Simulation summary

a free-standing (100) slab of tetragonal (P42/nmc) Hf0.5Zr0.5O2 with 8 cation layers (indices on the 3.6×3.6×5.2 Å cell, Hf/Zr in alternate planes, per face and 37 Å² cell 1 × (3 O swapped for 2 N)) was studied in LDA on r2SCAN+rVV10 geometries (remark: not checked against measurements; the bare film is only metastable; it may have no barrier to the lower form; only metastable), where its reaction energy ΔE of the bare slab with NH3, giving off H2O, per 3 O removed and 2 N incorporated (ΔE < 0 favourable) equals 4.240 eV.
Within HSE06 hybrid DFT, interstitial O near the interface of SiO2 on Si(001) (model 2) (0.0 Å into the Si from interface 1, bonded to 2 Si at charge 0) (remark: one site in one model; shallow levels aren't counted; the defect moves or rebonds away from this site) is found to have a q for all E_F within the Si band gap of 0.00 e.
the aqueous cleavage of the Si-Si bond of Si(OH)3-SiH2BH3⁻ (a cluster model of boron-doped silicon) by HF2⁻ (3 further explicit waters, etchant at 1 mol/L, associative path) was studied in ωB97M-V/C-PCM//B3LYP-D4 (remark: this method missed its lab check; continuum solvation is poor at so high a charge), where its Gibbs energy of activation at 25 °C taken as the largest increase from the reactants or any preceding minimum equals 121.9 kJ/mol and its per-bond log10 TST rate (rate in s⁻¹) for 1 M etchant at T = 25 °C equals -8.6.
Within r2SCAN-D4//ωB97X-D3(BJ), the protolysis reaction PtF6(g) + (CH3)2NNH2(g) → Pt(CH3N(CH3)NH)F5(g) + HF(g) (remark: the same calculation in ωB97M-V missed its lab check on transition metals' reaction enthalpies; strong spin-orbit coupling is left out) is found to have an enthalpy of reaction at 298 K of -357.1 kJ/mol.